Computed values

According to RPA@r2SCAN, trigonal HfPt<sub>2</sub>P<sub>2</sub> (P-3m1, #164) has a formation energy of -0.65 eV per atom.
According to HSE06, tetragonal Hg<sub>2</sub>SnS<sub>2</sub>Te (I4/mmm, #139) has a calculated E<sub>gap</sub> of 0.00 eV.
According to HISS+SOC, tetragonal W<sub>3</sub>As<sub>4</sub> (I4/mmm, #139) (using the W<sub>3</sub>Si<sub>4</sub> cell parameters) has a calculated E<sub>gap</sub> of 0.00 eV.
According to SOGGA, monoclinic InGaBi<sub>2</sub> (C2/m, #12) (remark: doubtful: it includes the strain energy of another functional's geometry) has a formation energy of 0.05 eV per atom.
At the r2SCAN level, orthorhombic ScAgHfTe<sub>4</sub> (Imma, #74) shows a formation energy of -0.96 eV per atom.
At the PBEsol level, rhombohedral DyKTe₂ (R3̄m, #166) (remark: without LO-TO splitting) shows a highest Γ-point phonon frequency of 137 cm⁻¹.
At the HSE06 level, monoclinic Fe<sub>5</sub>Ni<sub>6</sub>Sn (C2/m, #12) (remark: doubtful: it includes the strain energy of another functional's geometry) shows a formation energy of -0.17 eV per atom.
According to PBEsol, K2LiAgPbO4 (Cm) has a calculated minimum direct energy gap of 0.229 eV.
At the PBEsol level, monoclinic Cu<sub>2</sub>SO<sub>3</sub> (P2<sub>1</sub>/c, #14) ((010) in-plane biaxial strain of -1.6%) shows a median energy of optical transitions of 5.263 eV, an E(ε) − E(0) of 2.578 meV/atom and an average in-plane stress (σ<sub>xx</sub> + σ<sub>yy</sub>)/2 (tensile > 0) of -2.029 GPa.
According to PBEsol, tetragonal USbBi (P4/nmm, #129) ((100) in-plane biaxial strain of +3.6%) has a N(E) within ~0.2 eV of E<sub>F</sub> of 2.565 states/eV per atom, a spin polarization near E<sub>F</sub> of 84.83 %, a largest atomic spin magnetic moment of 1.966 μ_B, an E(ε) − E(0) of 17.58 meV/atom and an average in-plane stress (σ<sub>xx</sub> + σ<sub>yy</sub>)/2 (tensile > 0) of 3.035 GPa.
According to r2SCAN, rhombohedral MgBe<sub>2</sub>Zn<sub>2</sub>S<sub>5</sub> (R3m, #160) (ε<sub>biax</sub> = -3% in the (10-10) plane, all other strains zero) has a hole conductivity effective mass (directional harmonic mean) of 0.560 m0, an E(ε) − E(0) of 21.82 meV/atom and an average in-plane stress (σ<sub>xx</sub> + σ<sub>yy</sub>)/2 (tensile > 0) of -6.709 GPa.
According to PET-OMat-S (machine-learned potential), tetragonal Co<sub>3</sub>Ni<sub>4</sub> (I4/mmm, #139) (P = 2 GPa) has a cell volume per atom of 10.7 Å³ per atom.
According to PBEsol, CaC2 (I4/mmm) (-2.4% biaxial strain in the (110) plane) has a (110) out-of-plane strain of 0.841 %.
At the HSE06 level, monoclinic CoGe<sub>2</sub> (C2/m, #12) shows a N(E) within ~0.2 eV of E<sub>F</sub> of 0.342 states/eV per atom.
At the PET-MAD-S 1.6 (machine-learned potential) level, orthorhombic VPd<sub>2</sub> (Immm, #71) (ε<sub>biax</sub> = +2% in the (010) plane, all other strains zero) shows an E(ε) − E(0) of 12.07 meV/atom and an average in-plane stress (σ<sub>xx</sub> + σ<sub>yy</sub>)/2 (tensile > 0) of 6.582 GPa.
According to r2SCAN, rhombohedral K<sub>5</sub>CuP<sub>2</sub> (R-3m, #166) has a formation energy of -0.39 eV per atom.